{"compound": "orthorhombic tridymite (SiO2)", "space_group": "C222_1", "system": "(110) surface plane, slab thickness = 4.4 Å", "measured": "SiO2 (phase not stated): mean surface energy 0.287 J/m²", "method": "DFT-PBEsol", "surface formation energy [J/m^2]": 0.54}
{"compound": "AgO4I", "space_group": "I-42m", "system": "(100) surface plane, slab thickness = 7.8 Å", "method": "RPBE", "remark": "doubtful: it includes the strain energy of another functional's geometry", "surface formation energy [J/m^2]": -0.14}
{"compound": "InAlAsSb", "space_group": "R3m", "system": "(11-20) surface, 8.8 Å film", "method": "DFT-PBEsol", "remark": "doubtful: it includes the strain energy of another functional's geometry", "surface formation energy [J/m^2]": 0.56}
{"compound": "PtNiSi2", "space_group": "Pmn2_1", "system": "(100) surface plane, slab thickness = 3.5 Å", "method": "DFT-PBEsol", "remark": "doubtful: it includes the strain energy of another functional's geometry", "surface formation energy [J/m^2]": 1.85}
{"compound": "MoRuNi", "space_group": "C2/m", "system": "(100) surface plane, slab thickness = 9.3 Å", "method": "DFT (r2SCAN)", "surface formation energy [J/m^2]": 2.51}
{"compound": "Li2AuP", "space_group": "P6_3/mmc", "system": "(0001) surface plane, slab thickness = 3.9 Å", "method": "DFT-PBEsol", "remark": "doubtful: it includes the strain energy of another functional's geometry", "surface formation energy [J/m^2]": 0.45}
{"compound": "PbGeSSe", "space_group": "Pmn2_1", "system": "(100) surface plane, slab thickness = 8.1 Å", "method": "DFT-PBEsol", "surface formation energy [J/m^2]": 0.28}
{"compound": "Si3CGe2", "space_group": "I-4m2", "system": "(100) surface plane, slab thickness = 7.3 Å", "method": "DFT-PBE", "surface formation energy [J/m^2]": 0.88}
{"compound": "GaAlO3", "space_group": "R-3", "system": "(0001) surface plane, slab thickness = 4.4 Å", "method": "SevenNet-l3i5 (machine-learned potential)", "surface formation energy [J/m^2]": 0.99}
{"compound": "LaCu2", "space_group": "P6/mmm", "system": "(11-20) surface plane, slab thickness = 8.5 Å", "method": "PBE+D4", "remark": "doubtful: it includes the strain energy of another functional's geometry", "surface formation energy [J/m^2]": 1.43}
{"compound": "WNbO4", "space_group": "Cmmm", "system": "(010) surface, 14.1 Å film", "method": "DFT (r2SCAN)", "surface formation energy [J/m^2]": 1.27}
{"compound": "LaAgO2", "space_group": "P6_3/mmc", "system": "(11-20) surface plane, slab thickness = 5.8 Å", "method": "MACE-MPA-0+D3(BJ) (machine-learned potential)", "surface formation energy [J/m^2]": 0.99}